Calculated properties

Crystal & Space group & System & Theory & Remark & Result \\
\hline
BaIr4In6 & - & (001) film, about 10 Å thick (on the ordered crystal's own axes), with Ga for the outermost In & optB88-vdW & - & E$_{vac}$ − E$_{F}$ 4.13 eV \\
Cs$_{2}$LiSb & Cmcm & - & rev-vdW-DF2 & doubtful: it includes the strain energy of another functional's geometry & formation energy per atom -0.50 eV per atom \\
SrCaY4S8 & R3m & neutral Sr-on-Y antisite (6-fold site), 28-atom cell, from the pure elements & MACE-MPA-0 (machine-learned potential) & - & defect formation energy 1.29 eV \\
Au5In2 & C2/c & (110) surface, 9.6 Å film & HSE & doubtful: the cells may differ in a second way, such as a distortion that only some of them made, so their differences needn't come from the stated change & E$_{vac}$ − E$_{F}$ 4.64 eV \\
TaAsTe & Immm & (001) surface, 19.3 Å film & MS0 & doubtful: it includes the strain energy of another functional's geometry & E$_{surf}$ 1.23 J/m^2 \\
Ta5Ga3 & - & (100) film, about 10 Å thick, with In for the outermost Ga & r²SCAN & - & E$_{vac}$ − E$_{F}$ 4.32 eV \\
Mg3CdB8 & P6/mmm & - & HSE & doubtful: it includes the strain energy of another functional's geometry & formation energy per atom 0.05 eV per atom \\
Y$_{2}$Pt$_{2}$In$_{3}$ & C2/m & (001) facet, 6.8 Å film & r²SCAN+SOC & - & E$_{vac}$ − E$_{F}$ 4.13 eV \\
Al$_{2}$BP$_{2}$As & I-4m2 & (100) facet, 3.6 Å film & PBEsol+D3 & - & ionization potential 5.15 eV \\
Ga4GeSb2Te & I-42m & - & HSE & - & volume per atom 27.9 Å^3/atom \\
Ir$_{3}$CuAl$_{4}$ & P4/mmm & - & HSE & - & density of states N(E) averaged over approximately E$_{F}$ ± 0.2 eV 0.169 states/eV per atom \\
LaRuCoB$_{2}$ & I-4m2 & (100) facet, 7.5 Å film & MACE-MPA-0 (machine-learned potential) & - & E$_{surf}$ 1.80 J/m^2 \\